Computed values

When a neutral niobium monovacancy (site 1 of 2) in CaZrNb2O8 (No. 5) (24-atom supercell, referenced to the pure elements) is calculated with MS2 (remark: doubtful: it includes the strain energy of another functional's geometry), the formation energy E_f is 14.45 eV.